formula, case, theory, remark, "lg(r_net / s⁻¹) per site, competing pathways excluded, T = 150 °C", "lg(r_net / s⁻¹) per site, competing pathways excluded, T = 250 °C", "lg(r_net / s⁻¹) per site, competing pathways excluded, T = 350 °C"
methyl-functionalized amorphous SiO2 (model of SiOCH) with 2.8 Si-CH3/nm² and 1.4 OH/nm², "reaction [C4H9O3P]H* + RuO4 → [C4H9O3P]ORuO2(OH)* at a full inhibitor layer of butylphosphonic acid (bound by BuPO3H2 + OH* → PC4H10O3* + H2O; 0.7 per nm²), 1.45 nm² surface unit cell, gas-phase pressure of 10 Pa", transition-state theory on optB88-vdW//r2SCAN+rVV10, not checked against measurements; one patch of a glass that a learned potential made; the slab may have a lower form; with estimated vibrations, -5.2, -4.0, -3.5